DFT results

Y2Zn2Pb (P4/mbm) was studied in HSEsol (remark: doubtful), where its DOS within ~0.2 eV of E_F equals 0.305 states/eV per atom.

Pt3Mg7 (Im-3m) was studied in MACE-MPA-0 (machine-learned potential), where its polycrystalline longitudinal sound velocity equals 3.893 km/s, its S-wave velocity of the polycrystalline material equals 1.867 km/s and its Debye temperature derived from elastic moduli equals 229.8 K.